Calculated properties

When a vacant Si site near the interface between a SiO₂ overlayer and Si₀.₇₅Ge₀.₂₅(110) constrained to the in-plane lattice of Si (d_int = 0.8 Å in Si₀.₇₅Ge₀.₂₅ (interface #1), 1NN shell: 1 O, 3 Si) is calculated with HISS (remark: one site in one model; shallow levels aren't counted; includes a wider rearrangement of the stack; a charge may be bound only by the small cell), the stable charge with the Fermi level at the VBM of Si0.75Ge0.25 is 1 e and the stable charge with the Fermi level at the CBM of Si0.75Ge0.25 is -1 e.

We ran HISS on Ni on Si's site near the interface of pseudomorphic Si0.75Ge0.25 on Si(001) (Si side of interface 1, 1.9 Å in, site bound to 4 Si) (remark: one site in one model; shallow levels aren't counted) and found that its stable charge with the Fermi level at the VBM of Si0.75Ge0.25 is 0.00 e and its stable charge with the Fermi level at the CBM of Si0.75Ge0.25 is -2 e.